With DFT (PBEsol), we obtain for Ni3Cu in I4/mmm a cell volume per atom of 10.6 Å³/atom.
Calculations on ordered Sr₀.₅Ca₀.₅N₂ in C2 (at 2 gigapascals) with M11-L yield an electronic density of states near the Fermi level (within about 0.2 eV) of 0.455 states/eV per atom.